Simulation summary

According to PET-MAD-S 1.6 (machine-learned potential), ZnAl₂HfN₄ [I-42m] has a volume of 11.8 Å^3/atom. According to GGA-PBEsol, Zr8SiC3 [R-3m] (on the lattice of Ti8SiC3) has a power reflection coefficient at 589 nm of 51.04 %, an index of refraction at 589 nm of 2.961, an extinction coefficient k at 589 nm of 2.916, an index of refraction at 193 nm of 1.706 and an extinction coefficient k at 193 nm of 2.288. According to r²SCAN, CoMnS3 [P21/m] has a mean density of states in a window of roughly ±0.2 eV centred on EF of 0.422 states/eV per atom, a spin polarization near the Fermi level of -35.43 % and a largest single-site spin moment (m_max) of 2.744 μ_B. At the MACE-MPA-0 (machine-learned potential) level, Zr₂Cd₃Ga [Fmmm] shows a formation energy from the elements of -0.17 eV atom⁻¹. At the r²SCAN level, Mn₂FeNi₉ [P-3m1] shows a magnetic moment per atom of 1.38 μB per atom. At the PET-OMat-S (machine-learned potential) level, Mg₄HgSe₅ [I4/mmm] shows a volume of 21.9 Å^3/atom. According to QSGW, LiNCO [R3m] has a theoretical smallest direct gap of 9.045 eV. According to HSE, Cs₃Na₂Cl₃IBr [I-4m2] has a ρ_calc of 2.968 g/cm³, a mean nearest-neighbor separation of 3.026 Å, a lattice parameter a of 5.508 Å, a c lattice constant of 27.95 Å and an average first-shell bond length around the Na site of 2.611 Å. According to MACE-MPA-0 (machine-learned potential), orthorhombic MnCoSi (+2% uniaxial strain along [010], other dimensions held) has a strain energy Es of 3.151 meV per atom and a tension-positive uniaxial stress of 4.170 GPa. At the r²SCAN level, Co2Ni2AgAl5 [P2/m] (on the lattice of Co2Ni2CuAl5) shows a mean density of states in a window of roughly ±0.2 eV centred on EF of 0.358 states/eV per atom and a largest single-site spin moment (m_max) of 0.787 μ_B. According to HSE, AgGaSe₂O₈ [C2/m] has a formation energy from the elements of -0.85 eV atom⁻¹. According to MS-PBEl, Ba₂SrInO [P4/mmm] has a mean density of states in a window of roughly ±0.2 eV centred on EF of 0.745 states/eV per atom. According to HSE, Ru₂CoPt₄Al [P4/mmm] (remark: not the ground state) has a magnetic moment per atom of 0.67 μB per atom. At the r²SCAN+rVV10 level, Mo2N [I41/amd] shows a mean density of states in a window of roughly ±0.2 eV centred on EF of 0.650 states/eV per atom. At the r²SCAN level, IrRhPb₄ [P4/mmm] shows a theoretical VBM–CBM gap of 0.00 eV. At the DSH level, SnMgSe₂ [Pmmn] shows a theoretical smallest direct gap of 1.418 eV and a median photon energy of the optical transitions of 3.152 eV.